According to TM, a (101)-oriented surface of CuZr4Mg (#123) (12.1-Å-thick slab) has an average DOS within approximately ±0.2 eV of the Fermi level of 0.977 states/eV per atom.